Simulation summary

LC-ωPBE-D3(BJ)/SMD//B3LYP-D4 predicts that the acid hydrolysis of the Si–Si bond in the silicon cluster model Si(SiH$_3$)F$_2$-SiH$_3$ by H$_3$O⁺ in aqueous solution (1 M etchant, +3 explicit H2O, direct reaction, no adduct formed) (remark: this method missed its lab check; probably too high, as the hydronium must stay beside the bond) has an activation free energy at 25 °C (largest rise from the reactants or any earlier minimum) of 167.6 kJ mol⁻¹ and a per-bond log10 TST rate (rate in s⁻¹) for 1 M etchant at T = 25 °C of -16.6. ωB97M-V/C-PCM//B3LYP-D4 gives the aqueous cleavage of the Si-Si bond of SiH2(OH)-SiH2BH3⁻ (a cluster model of boron-doped silicon) by water (in neat water with 3 additional explicit waters, direct route without adduct formation) (remark: this method missed its lab check) an activation free energy at 25 °C (largest rise from the reactants or any earlier minimum) of 183.7 kJ mol⁻¹ and a lg(k/s⁻¹) per bond from Eyring theory in pure H2O at 25 °C of -19.4. PBE0-D3(BJ)/SMD//B3LYP-D4 gives the aqueous cleavage of the Si-O bond of Si((CH2)3NH2)(OH)2-OSiH3 (a cluster model of a low-k film or a silane's monolayer) by HF with H3O⁺ (3 further explicit waters, etchant at 1 mol/L, its parts already together, an alternative to the lowest path found, associative path) (remark: this method missed its lab check) an activation free energy at 25 °C (largest rise from the reactants or any earlier minimum) of 58.6 kJ mol⁻¹. LC-ωPBE-D3(BJ)/SMD//B3LYP-D4 predicts that the aqueous reaction between the OH⁻ anion and SiF$_3$-CH$_2$SiH$_3$ (a cluster analogue of SiC or SiCO) that breaks the Si–C linkage (3 extra explicit H2O, [etchant] = 1 M, associative pathway) (remark: this method missed its lab check) has an activation free energy at 25 °C (largest rise from the reactants or any earlier minimum) of 139.6 kJ mol⁻¹ and a per-bond log10 TST rate (rate in s⁻¹) for 1 M etchant at T = 25 °C of -11.7. r2SCAN-D4/SMD//B3LYP-D4 predicts that the aqueous silicon nitride etch step in which water breaks the Si-N bond of the model cluster Si(NH$_2$)$_2$F-NHSiH$_3$ with the help of ethylene diamine (3 extra explicit H2O, [etchant] = 1 M, associative pathway) (remark: this method missed its lab check; probably overstates the barrier, as another protonated group would leave first; ωB97M-V's Si-N barriers are far below those from measured etch rates) has a largest free energy barrier at 25 °C measured from the reactants or any preceding on- or off-pathway minimum of 45.9 kJ mol⁻¹ and a per-bond log10 TST rate (rate in s⁻¹) for 1 M etchant at T = 25 °C of 4.8. r2SCAN-D4/SMD//B3LYP-D4 predicts that the aqueous silicon nitride etch step in which water breaks the Si-N bond of the model cluster Si(NH$_2$)$_2$(OH)-NHSiH$_3$ with the help of ethylene diamine (3 additional explicit water molecules, 1 M etchant, associative pathway, not the lowest path found) (remark: this method missed its lab check; ωB97M-V's Si-N barriers are far below those from measured etch rates) has an activation free energy at 25 °C (largest rise from the reactants or any earlier minimum) of 47.5 kJ mol⁻¹. ωB97M-V/C-PCM//B3LYP-D4 predicts that the splitting of the SiH-Si surface dimer at its Si-Si bond by HF$_2$⁻ dissolved in water, on a nine-atom Si(100) cage with added H termination that models silicon (3 extra explicit H2O, [etchant] = 1 M, associative pathway) (remark: this method missed its lab check) has an activation free energy at 25 °C (largest rise from the reactants or any earlier minimum) of 79.6 kJ mol⁻¹ and a per-bond log10 TST rate (rate in s⁻¹) for 1 M etchant at T = 25 °C of -1.2. r2SCAN-D4/SMD//B3LYP-D4 predicts that the aqueous cleavage of the Si-O bond of Si(CH(CH3)2)(OH)2-OSiH3 (a cluster model of a low-k film or a silane's monolayer) by water (3 additional explicit water molecules, pure water, associative mechanism) (remark: this method missed its lab check) has an activation free energy at 25 °C (largest rise from the reactants or any earlier minimum) of 97.5 kJ mol⁻¹ and a lg(k/s⁻¹) per bond from Eyring theory in pure H2O at 25 °C of -4.3. r2SCAN-D4/SMD//B3LYP-D4 predicts that the aqueous cleavage of the Sn-O bond of Sn(CH3)(OH)2-OSn(OH)2CH3 (a cluster model of a tin-oxo resist) by oxalic acid (1 M etchant, 3 more waters treated explicitly, bond from the metal to the incoming group forms first) (remark: this method missed its lab check; the metal has fewer neighbors than in many solids, so may react far more easily than its film; the metal may hold too few waters; ωB97M-V's barriers on metals are below measured ones; forms with a further bridge, which can be much lower, were left out) has an activation free energy at 25 °C (largest rise from the reactants or any earlier minimum) of 31.4 kJ mol⁻¹ and a per-bond log10 TST rate (rate in s⁻¹) for 1 M etchant at T = 25 °C of 7.3. LC-ωPBE-D3(BJ)/SMD//B3LYP-D4 predicts that the aqueous oxidation of the Si-C bond of Si(OH)3-CH2SiH3 (a cluster model of SiC or SiCO) by HO2⁻ (multistep oxidation in 1 M etchant with 3 extra explicit solvent waters) (remark: this method missed its lab check) has an activation free energy at 25 °C (largest rise from the reactants or any earlier minimum) of 155.0 kJ mol⁻¹ and a per-bond log10 TST rate (rate in s⁻¹) for 1 M etchant at T = 25 °C of -14.4. PBE0-D3(BJ)/SMD//B3LYP-D4 predicts that aqueous-phase scission of the silicon–germanium bond in SiH(SiH$_3$)$_2$-GeH$_3$ (a molecular model for SiGe) by HF (3 extra explicit H2O, [etchant] = 1 M, associative pathway) (remark: this method missed its lab check; ωB97M-V's barriers for Ge and SiGe are far above those from measured etch rates) has an activation free energy at 25 °C (largest rise from the reactants or any earlier minimum) of 112.5 kJ mol⁻¹ and a per-bond log10 TST rate (rate in s⁻¹) for 1 M etchant at T = 25 °C of -6.9. PBE0-D3(BJ)/SMD//B3LYP-D4 predicts that HF-mediated hydrolytic Ge–Ge scission of Ge(GeH$_3$)(OH)$_2$-GeH$_3$, a cluster model for germanium, in water (1 M etchant, +3 explicit H2O, direct reaction, no adduct formed) (remark: this method missed its lab check; ωB97M-V's barriers for Ge and SiGe are far above those from measured etch rates) has an activation free energy at 25 °C (largest rise from the reactants or any earlier minimum) of 139.3 kJ mol⁻¹ and a per-bond log10 TST rate (rate in s⁻¹) for 1 M etchant at T = 25 °C of -11.6. LC-ωPBE-D3(BJ)/SMD//B3LYP-D4 predicts that water-induced Si–O bond scission in aqueous SiF$_3$-OSi(OH)$_2$F (a molecular model of SiO$_2$) (3 additional explicit water molecules, pure water, associative mechanism) (remark: this method missed its lab check) has an activation free energy at 25 °C (largest rise from the reactants or any earlier minimum) of 27.8 kJ mol⁻¹ and a lg(k/s⁻¹) per bond from Eyring theory in pure H2O at 25 °C of 7.9. ωB97M-V/C-PCM//B3LYP-D4 predicts that the aqueous cleavage of the In-O bond of In(OH)2(H2O)-OIn(OH)2(H2O) (a cluster model of In2O3) by Cl⁻ (3 further explicit waters, etchant at 1 mol/L, a path on which the metal first binds the new group) (remark: this method missed its lab check; the metal has fewer neighbors than in many solids, so may react far more easily than its film; the metal may hold too few waters; ωB97M-V's barriers on metals are below measured ones; forms with a further bridge, which can be much lower, were left out) has an activation free energy at 25 °C (largest rise from the reactants or any earlier minimum) of 55.6 kJ mol⁻¹ and a per-bond log10 TST rate (rate in s⁻¹) for 1 M etchant at T = 25 °C of 3.1. ωB97M-V/C-PCM//B3LYP-D4 gives the aqueous cleavage of the Ti-N bond of Ti(NH2)3-NHTi(NH2)3 (a cluster model of a nitrogen-rich nitride of Ti) by HF2⁻ (1 M etchant, 3 more waters treated explicitly, bond from the metal to the incoming group forms first) (remark: this method missed its lab check; the metal has fewer neighbors than in many solids, so may react far more easily than its film; the metal may hold too few waters; ωB97M-V's barriers on metals are below measured ones; forms with a further bridge, which can be much lower, were left out) a largest free energy barrier at 25 °C measured from the reactants or any preceding on- or off-pathway minimum of 31.8 kJ mol⁻¹ and a per-bond log10 TST rate (rate in s⁻¹) for 1 M etchant at T = 25 °C of 7.2. r2SCAN-D4/SMD//B3LYP-D4 gives aqueous-phase scission of the indium–antimony bond in InCl$_2$(H$_2$O)-SbH$_2$ (a molecular model for InSb) by HBr (microsolvated by 3 additional H2O, c(preassociated etchant) = 1 mol/L, entering ligand first adds to the metal center) (remark: this method missed its lab check; the metal has fewer neighbors than in many solids, so may react far more easily than its film; the metal may hold too few waters; ωB97M-V's barriers on metals are below measured ones) an activation free energy at 25 °C (largest rise from the reactants or any earlier minimum) of 81.2 kJ mol⁻¹ and a log10 of the Eyring rate constant per bond (s⁻¹) at 25 °C and 1 M preassociated etchant of -1.4. ωB97M-V/SMD//B3LYP-D4 gives the reaction of the OH⁻ anion with Si(OH)$_3$–N(CH$_3$)$_2$ (model compound for SiCN) that cleaves the Si–N linkage in water (3 additional explicit water molecules, 1 M etchant, direct pathway without an adduct, not the lowest path found) (remark: this method missed its lab check; ωB97M-V's Si-N barriers are far below those from measured etch rates) an activation free energy at 25 °C (largest rise from the reactants or any earlier minimum) of 59.8 kJ mol⁻¹. ωB97M-V/SMD//B3LYP-D4 predicts that the aqueous cleavage of the Si-O bond of Si(NH2)2(OH)-OSiH3 (a cluster model of silicon oxynitride) by OH⁻ (3 further explicit waters, etchant at 1 mol/L, associative path) (remark: this method missed its lab check) has an activation free energy at 25 °C (largest rise from the reactants or any earlier minimum) of 58.0 kJ mol⁻¹, a per-bond log10 TST rate (rate in s⁻¹) for 1 M etchant at T = 25 °C of 2.6 and a log_10 of the per-bond second-order Eyring rate constant (M⁻¹ s⁻¹) at 25 °C in the dilute limit of 3.9. LC-ωPBE-D3(BJ)/SMD//B3LYP-D4 gives the aqueous cleavage of the Si-Si bond of SiH3-SiH3 (a cluster model of silicon) by two HF (explicit solvation by 3 extra waters, 1 molar etchant in preassociated form, direct channel, not via an adduct) (remark: this method missed its lab check) an activation free energy at 25 °C (largest rise from the reactants or any earlier minimum) of 132.3 kJ mol⁻¹ and a log10 of the Eyring rate constant per bond (s⁻¹) at 25 °C and 1 M preassociated etchant of -10.4. ωB97M-V/C-PCM//B3LYP-D4 predicts that aqueous-phase scission of the molybdenum–oxygen bond in MoO$_2$(OH)-OMoO$_2$OH (a molecular model for MoO$_3$) by HCl (microsolvated by 3 additional waters, 1 M etchant with its components preassociated, direct no-adduct channel other than the lowest identified) (remark: this method missed its lab check; the metal has fewer neighbors than in many solids, so may react far more easily than its film; the metal may hold too few waters; ωB97M-V's barriers on metals are below measured ones; forms with a further bridge, which can be much lower, were left out) has an activation free energy at 25 °C (largest rise from the reactants or any earlier minimum) of 131.4 kJ mol⁻¹. LC-ωPBE-D3(BJ)/SMD//B3LYP-D4 gives the aqueous cleavage of the Si-O bond of Si(CH3)2(OH)-OSi(OH)3 (a cluster model of a low-k organosilicate) by water (3 further explicit waters, in pure water, an alternative to the lowest path found, associative path) (remark: this method missed its lab check) an activation free energy at 25 °C (largest rise from the reactants or any earlier minimum) of 134.4 kJ mol⁻¹. r2SCAN-D4/SMD//B3LYP-D4 predicts that the aqueous SiH$_3$-GeH$_3$ + F⁻ reaction (Si–Ge cleavage, SiGe cluster model) (3 extra explicit H2O, [etchant] = 1 M, associative pathway) (remark: this method missed its lab check; ωB97M-V's barriers for Ge and SiGe are far above those from measured etch rates) has an activation free energy at 25 °C (largest rise from the reactants or any earlier minimum) of 67.0 kJ mol⁻¹ and a per-bond log10 TST rate (rate in s⁻¹) for 1 M etchant at T = 25 °C of 1.0. r2SCAN-D4/SMD//B3LYP-D4 gives the aqueous cleavage of the Si-N bond of Si(OH)-NH at a corner of the cage Si4(NH)6, whose other corners bear H (a cluster model of silicon nitride) by HF with H3O⁺ (3 further explicit waters, etchant at 1 mol/L, its parts already together, direct path with no adduct) (remark: this method missed its lab check; ωB97M-V's Si-N barriers are far below those from measured etch rates) an activation free energy at 25 °C (largest rise from the reactants or any earlier minimum) of 15.3 kJ mol⁻¹ and a log10 of the Eyring rate constant per bond (s⁻¹) at 25 °C and 1 M preassociated etchant of 10.1. PBE0-D3(BJ)/SMD//B3LYP-D4 gives HF$_2$⁻-induced Ge–Ge cleavage of GeH$_2$F-GeH$_3$ in water (cluster model for Ge) (3 additional explicit water molecules, 1 M etchant, direct pathway without an adduct, not the lowest path found) (remark: this method missed its lab check; ωB97M-V's barriers for Ge and SiGe are far above those from measured etch rates) an activation free energy at 25 °C (largest rise from the reactants or any earlier minimum) of 138.2 kJ mol⁻¹.